Computed values

Calculations on IrTi2Zr (Ama2, #40) with r²SCAN (remark: doubtful: the cell and its end members may not have kept one structure) yield an energy of mixing from Ti3Ir and Zr3Ir in the Pm-3n structure of 45.13 meV/atom.